* CaV₂O₆ (calcium vanadium oxide) (space group C2/m), -2.4% isotropic strain within the (001) plane: DD-r2SCANH computed direct gap E_g,dir 5.483 eV
* NaLiZnO₂ (sodium lithium zinc oxide) (space group P3m1), ε = -3.6% along [0001], all other strain components zero: HSEsol computed direct gap E_g,dir 3.418 eV, directionally averaged hole effective mass (harmonic mean) 1.093 m_0
* B₅P₂Bi₂Sb (space group R3m): HSE06 computed direct gap E_g,dir 1.040 eV
* LaSH (space group P-6m2): HSE06 computed direct gap E_g,dir 3.357 eV
* C₁₀H₁₂N₂O₄ (space group P-1): HSE06+D3(BJ) computed direct gap E_g,dir 5.330 eV, directionally averaged hole effective mass (harmonic mean) 2.053 m_0
* Tl2O6BrCl (space group R3m): r2SCAN computed direct gap E_g,dir 4.749 eV
* RbLi₂InF₆ (rubidium lithium indium fluoride) (space group R-3): evGW0@r2SCAN computed direct gap E_g,dir 10.28 eV
* Ba6Mo2N6O (space group R-3): HSE06 computed direct gap E_g,dir 1.610 eV, directionally averaged hole effective mass (harmonic mean) 0.954 m_0
* GaAlAs2 (space group P3m1): SCAN0 computed direct gap E_g,dir 2.360 eV
* C₄H₁₂I₄N₂ (space group P-1), P = 9 GPa: HSE06+D3 computed direct gap E_g,dir 2.429 eV, directionally averaged hole effective mass (harmonic mean) 1.042 m_0
* Ag₂ZnSiSe₂Te₂ (space group C2), +1% uniaxial deformation along [100]: r2SCAN computed direct gap E_g,dir 0.698 eV
* Sc₅InN₆ (scandium indium nitride) (space group P4/mmm), -2% isotropic strain within the (001) plane: HSEsol computed direct gap E_g,dir 1.043 eV
* C₂₂H₂₄Te₄ (space group P-1): DD-r2SCANH computed direct gap E_g,dir 2.538 eV
* AgGaTeS (space group I212121): r2SCAN computed direct gap E_g,dir 1.061 eV
* BaC₂ (barium carbide) (space group C2/m): GW (G0W0 from PBE) computed direct gap E_g,dir 4.570 eV
* XeF4 (space group I4/m), at 2 GPa: DD-r2SCANH computed direct gap E_g,dir 7.431 eV